First-principles data

Task: estimate the r2SCAN+rVV10 result for Co<sub>2</sub>B(101) (I4/mcm) on a Si(110) (Fd-3m) substrate.
Answer: minimum interfacial distance 2.01 angstrom and interface dipole -0.46 eV

Task: estimate the r2SCAN+rVV10 with HSE06 band edges result for a Pt(100) (Fm-3m) contact on MgTe<sub>2</sub>O<sub>5</sub>(110) (Pbcn) (remark: this method failed a lab check: a barrier's change between two metals on one substrate).
Answer: Schottky barrier Φ<sub>n</sub> 2.64 eV and Schottky barrier Φ<sub>p</sub> 0.63 eV

Task: estimate the r2SCAN+rVV10 result for P-6m2 ZrTe(10-10) on R-3m CuCrO2(1-102).
Answer: minimum interfacial distance 3.05 angstrom

Q: What does r2SCAN+rVV10 give for Cmcm Y3Ge4(001) on P-3m1 MgO2H2(0001)?
A: The minimum interfacial distance is 2.13 angstrom and the interface dipole is 2.78 eV.

Task: estimate the r²SCAN result for arsenic replacing silicon at the interface between PdSi(001) and Si(111) (1.3×10¹⁴ per cm²) (remark: the reference site may not be converged; an idealized interface; this method failed its lab check).
Answer: E<sub>seg</sub> (from bulk Si) -0.62 eV, segregation energy E<sub>seg</sub> from the PdSi interior -0.76 eV and partitioning energy (bulk PdSi minus bulk Si) 0.14 eV

Q: What does r²SCAN give for indium replacing silicon at the interface between MoSi<sub>2</sub>(110) and Si(001) (1.12×10¹⁴ per cm²) (remark: an idealized interface; this method failed its lab check)?
A: The E<sub>seg</sub> (from bulk Si) is -1.16 eV, the segregation energy E<sub>seg</sub> from the MoSi<sub>2</sub> interior is -1.90 eV, the partitioning energy (bulk MoSi<sub>2</sub> minus bulk Si) is 0.74 eV and the change in n-type Schottky barrier height (doped − undoped) is -0.01 eV.

Task: estimate the r2SCAN+rVV10 result for the BaO-terminated BaTiO<sub>3</sub>(001)–Sn(100) interface (remark: the interface didn't stay intact).
Answer: interface distance d<sub>int</sub> 2.89 angstrom

Q: What does HSE06+SOC give for the AlAs<sub>1−x</sub>Sb<sub>x</sub> (x = 0.625)/GaAs<sub>1−x</sub>Sb<sub>x</sub> (x = 0.875) heterojunction (substrate: InP(001))?
A: The conduction band offset ΔE<sub>c</sub> (positive if lower in the first layer) is -0.069 eV, the valence band offset ΔE<sub>v</sub> (positive if lower in the second layer) is -0.685 eV, the theoretical bandgap of the first layer is 1.414 eV and the theoretical bandgap of the second layer is 0.659 eV.

Task: estimate the r2SCAN+rVV10 result for P2/c ZnWO4(010) on Fm-3m SrTe(100).
Answer: work of separation per unit area 0.93 J/m^2, minimum interfacial distance 2.65 angstrom and interface dipole 0.43 eV

Q: What does r2SCAN with HSE06 band edges give for the VRh/β-Ga<sub>2</sub>O<sub>3</sub>(001) metal-semiconductor junction (remark: this method failed its lab check)?
A: The Schottky barrier Φ<sub>n</sub> is -0.10 eV and the Schottky barrier Φ<sub>p</sub> is 4.29 eV.

Task: estimate the r2SCAN with HSE06 band edges result for the RuAl/c-BN(110) metal-semiconductor junction (remark: this method failed its lab check).
Answer: Schottky barrier Φ<sub>n</sub> 3.15 eV and Schottky barrier Φ<sub>p</sub> 2.64 eV

Task: estimate the r²SCAN result for 4H-SiC covered by amorphous Al<sub>2</sub>Hf<sub>2</sub>O<sub>7</sub> (remark: a learned potential made the glass).
Answer: mass density of the insulator 6.537 g cm⁻³ and optical permittivity of the dielectric 3.517